reaction Ru(chd)* + O* → Ru(cyclo[CH2CHCHCHCHCH])* + OH* on Ru(0001), chd: 1,3-cyclohexadiene
functional: r2SCAN+rVV10//rev-vdW-DF2
remark: this method puts whole depositions too far uphill
Δ_rE for separately adsorbed species: 0.25 eV

CNH2(ads) → CNH(ads) + H(ads) on the Mo(110) surface
functional: rev-vdW-DF2
remark: not checked against measurements
Δ_rE for separately adsorbed species: -0.66 eV